DFT results

| crystal | space group | system | functional | remark | result |
|---|---|---|---|---|---|
| trigonal W2Mo2Se3Te5 | P3m1 | point defect V_Te⁰ (site 1 of 5), 36-site supercell | r2SCAN+rVV10 | - | calculated HOMO-LUMO energy gap ΔEHL 0.139 eV |
| In5AlSb6 | P3m1 | - | GGA-PBEsol | - | calculated HOMO-LUMO energy gap ΔEHL 0.000 eV |
| sphalerite (ZnS) | - | point defect Rh_Zn, 12.5% Rh substitution | LAK | - | calculated HOMO-LUMO energy gap ΔEHL 0.693 eV |
| monoclinic WAlO4 | C2/m | point defect Br_O (site 2 of 3), 1 out of 24 | r²SCAN | - | calculated HOMO-LUMO energy gap ΔEHL 0.181 eV |
| trigonal NaLi2AcP2 | P-3m1 | point defect Sr_Ac, 25% Sr substitution | HSE | - | calculated HOMO-LUMO energy gap ΔEHL 0.000 eV |
| monoclinic Y23ScPd4Ni4 | Pm | - | GGA-PBEsol | - | calculated HOMO-LUMO energy gap ΔEHL 0.000 eV |
| B1 MgSe | - | point defect P_Mg, 1 out of 16 | HSE | - | calculated HOMO-LUMO energy gap ΔEHL 1.282 eV; total spin moment ms of the cell 1 μ_B; largest single-site spin moment (m_max) 0.354 μ_B |
| triclinic La2ScFeO6 | P-1 | - | HISS | not the ground state | calculated HOMO-LUMO energy gap ΔEHL 4.363 eV; largest single-site spin moment (m_max) 4.227 μ_B |
| FeGa3 | P42/mnm | Bi substituting for Fe, 1 in 8 | GGA-PBEsol | doubtful: the moment doesn't fit the electron count, so bands are partly filled on this k-mesh | calculated HOMO-LUMO energy gap ΔEHL 0.000 eV |
| SrAs2S4 | P1 | neutral Cu interstitial, 35-atom cell | GGA-PBEsol | - | calculated HOMO-LUMO energy gap ΔEHL 0.000 eV |
| trigonal Cd3SSe2 | P3m1 | point defect P_Se (site 2 of 4), 8.33% P substitution | DD-RSH-CAM | - | calculated HOMO-LUMO energy gap ΔEHL 0.000 eV |
| cubic NaLuPd6O8 | Pm-3 | point defect Pd_i⁰, 32-site supercell | GGA-PBEsol | - | calculated HOMO-LUMO energy gap ΔEHL 0.000 eV |
| cubic Ba2UMnO6 | Fm-3m | point defect W_U, 1 out of 4 | SOGGA | - | calculated HOMO-LUMO energy gap ΔEHL 0.000 eV |
| SnSiGe2 | Pmm2 | neutral Ge vacancy (site 3 of 6), 32-atom cell | GGA-PBEsol | - | calculated HOMO-LUMO energy gap ΔEHL 0.000 eV |
| orthorhombic Cu2InAlO4 | Pmma | point defect Pb_Cu (site 1 of 2), 1 out of 8 | r2SCAN+SOC | - | calculated HOMO-LUMO energy gap ΔEHL 0.000 eV |
| In4GaAl3P8 | Pm | Ge substituting for Al (site 3 of 3), 1 in 6 | GGA-PBEsol | doubtful: the moment doesn't fit the electron count, so bands are partly filled on this k-mesh | calculated HOMO-LUMO energy gap ΔEHL 0.000 eV |
| trigonal PbSe | P-3m1 | point defect Se_Pb⁰, 36-site supercell | GGA-PBEsol | doubtful: the cell's symmetry or starting geometry may have kept it from a lower structure | calculated HOMO-LUMO energy gap ΔEHL 0.000 eV |
| tetragonal K2MgSnTe4 | I-42m | point defect Sr_K, 1 out of 8 | PBEsol+D3(BJ) | - | calculated HOMO-LUMO energy gap ΔEHL 0.000 eV |
| tetragonal LiAgCl2 | P-4m2 | point defect V_Cl⁰, 32-site supercell | DD-PBE0 | - | calculated HOMO-LUMO energy gap ΔEHL 2.457 eV; total spin moment ms of the cell 1 μ_B; largest single-site spin moment (m_max) 0.145 μ_B |
| HgZnSTe | P-4m2 | Al substituting for Hg, 25% Al | GGA-PBEsol | - | calculated HOMO-LUMO energy gap ΔEHL 0.000 eV; calculated width of the largest electronic gap close to EF 0.392 eV |
| tetragonal Cs2SrMgBi2 | P-4m2 | point defect V_Sr⁰, 24-site supercell | HSE | - | calculated HOMO-LUMO energy gap ΔEHL 0.000 eV; total spin moment ms of the cell 2 μ_B; largest single-site spin moment (m_max) 0.265 μ_B |
| tetragonal MoGaO4 | I41md | point defect Ga_Mo⁰, 36-site supercell | HSE | - | calculated HOMO-LUMO energy gap ΔEHL 1.427 eV; total spin moment ms of the cell 3 μ_B; largest single-site spin moment (m_max) 0.631 μ_B |
| Sc6Cu2O | P21/c | neutral H interstitial, 36-atom cell | HSE | - | calculated HOMO-LUMO energy gap ΔEHL 0.000 eV |
| V2O5 | Cc | neutral O vacancy (site 5 of 5), 28-atom cell | LC-ωPBE | - | calculated HOMO-LUMO energy gap ΔEHL 7.342 eV; total spin moment ms of the cell 2 μ_B; largest single-site spin moment (m_max) 0.800 μ_B |
| HgTe | P3221 | Sc substituting for Hg, 1 in 12 | LDA | - | calculated HOMO-LUMO energy gap ΔEHL 0.000 eV |
| InAlBP3 | P3m1 | - | LDA | - | calculated HOMO-LUMO energy gap ΔEHL 0.179 eV; calculated width of the largest electronic gap close to EF 0.212 eV |
| beta-BiNbO4 | - | point defect Pt_Bi (7-fold site), 12.5% Pt substitution | DD-RSH-CAM | - | calculated HOMO-LUMO energy gap ΔEHL 2.803 eV; total spin moment ms of the cell 1 μ_B; largest single-site spin moment (m_max) 0.534 μ_B |
| triclinic Ca5Ge3O11 | P-1 | point defect P_O (site 4 of 11), 1 out of 22 | PBE0 | - | calculated HOMO-LUMO energy gap ΔEHL 2.603 eV; total spin moment ms of the cell 1 μ_B; largest single-site spin moment (m_max) 0.416 μ_B |
| Ga6PSb5 | Pmm2 | neutral Sb interstitial, 24-atom cell | HSE | - | calculated HOMO-LUMO energy gap ΔEHL 0.000 eV |
| In2Ga3N5 | Imm2 | neutral Ga vacancy (site 2 of 2), 30-atom cell | optPBE-vdW | - | calculated HOMO-LUMO energy gap ΔEHL 0.023 eV |
| TiMnPtAl | F-43m | Co substituting for Pt, 1 in 8 | r2SCAN+rVV10 | - | calculated HOMO-LUMO energy gap ΔEHL 0.124 eV |
| hexagonal W2MoSe2Te4 | P-6m2 | point defect Nb_Mo, 1 out of 4 | M11 | - | calculated HOMO-LUMO energy gap ΔEHL 0.000 eV |